DFT results

Crystal	Symmetry	Method	Result
Pt4Ca3As4	No. 47	r2SCAN	N(E_F) including spin-orbit coupling 0.48 per eV per atom
Sn2PtLa2	No. 12	r2SCAN	N(E_F) including spin-orbit coupling 0.61 per eV per atom
AlAu2Mg3Y3	No. 189	r2SCAN	N(E_F) including spin-orbit coupling 0.69 per eV per atom
AlMoHf2	No. 123	r2SCAN	N(E_F) including spin-orbit coupling 0.52 per eV per atom
Pt3Ni13	No. 38	r2SCAN	N(E_F) including spin-orbit coupling 1.25 per eV per atom; E_coh (SOC) 4.72 eV atom⁻¹
NbTa5	No. 65	r2SCAN	N(E_F) including spin-orbit coupling 1.31 per eV per atom; E_coh (SOC) 7.32 eV atom⁻¹
Al3Au7La2	No. 10	r2SCAN	N(E_F) including spin-orbit coupling 0.44 per eV per atom
IrRhNb6	No. 200	r2SCAN	N(E_F) including spin-orbit coupling 0.57 per eV per atom; E_coh (SOC) 6.63 eV atom⁻¹
MgAu2Zn5	Immm	r2SCAN	N(E_F) including spin-orbit coupling 0.28 per eV per atom
Ir4TiSc3	No. 123	r2SCAN	N(E_F) including spin-orbit coupling 0.42 per eV per atom; E_coh (SOC) 6.33 eV atom⁻¹
Ga2PtIrFe2Ti2	No. 115	r2SCAN	N(E_F) including spin-orbit coupling 0.28 per eV per atom
In2PtNi3Y2	No. 156	r2SCAN	N(E_F) including spin-orbit coupling 0.67 per eV per atom
IrY2Si	No. 38	r2SCAN	N(E_F) including spin-orbit coupling 0.58 per eV per atom; E_coh (SOC) 5.73 eV atom⁻¹
Sn5Sr3	No. 63	r2SCAN	N(E_F) including spin-orbit coupling 0.41 per eV per atom
FeTaTe4	Pmn21	r²SCAN+rVV10	N(E_F) including spin-orbit coupling 0.31 per eV per atom
InPt6Fe	No. 123	r2SCAN	N(E_F) including spin-orbit coupling 0.73 per eV per atom
Bi2Au2Mg5	No. 64	r2SCAN	N(E_F) including spin-orbit coupling 0.33 per eV per atom
TaMn2Se6	No. 12	r²SCAN+rVV10	N(E_F) including spin-orbit coupling 0.35 per eV per atom
Mg3ZnSn2	Ibam	r2SCAN	N(E_F) including spin-orbit coupling 0.28 per eV per atom
In3Pu	No. 221	r2SCAN	N(E_F) including spin-orbit coupling 0.81 per eV per atom
PtNi4	No. 87	r2SCAN	N(E_F) including spin-orbit coupling 1.15 per eV per atom; E_coh (SOC) 4.75 eV atom⁻¹
Mn2AcH6	No. 191	r2SCAN	N(E_F) including spin-orbit coupling 0.32 per eV per atom
Rb2Cd2USe4	C2/m	r²SCAN+rVV10	N(E_F) including spin-orbit coupling 0.04 per eV per atom
Bi2Y4AsSe	No. 10	r²SCAN+rVV10	N(E_F) including spin-orbit coupling 0.27 per eV per atom
PdIrLa	No. 74	r2SCAN	N(E_F) including spin-orbit coupling 0.59 per eV per atom
IrRh8	No. 139	r2SCAN	N(E_F) including spin-orbit coupling 1.09 per eV per atom; E_coh (SOC) 5.40 eV atom⁻¹
Al3IrCa3Si2	No. 189	r2SCAN	N(E_F) including spin-orbit coupling 0.65 per eV per atom; E_coh (SOC) 4.25 eV atom⁻¹
AlCo2Hf2	No. 65	r2SCAN	N(E_F) including spin-orbit coupling 0.50 per eV per atom; E_coh (SOC) 5.32 eV atom⁻¹
Nb2Pd8Pt	C2/m	r2SCAN	N(E_F) including spin-orbit coupling 0.64 per eV per atom
Au4Pd5Mg4	No. 87	r2SCAN	N(E_F) including spin-orbit coupling 0.34 per eV per atom
Fe4WNb	No. 216	r2SCAN	N(E_F) including spin-orbit coupling 0.65 per eV per atom; E_coh (SOC) 5.34 eV atom⁻¹
AuMgBa2	No. 123	r2SCAN	N(E_F) including spin-orbit coupling 1.02 per eV per atom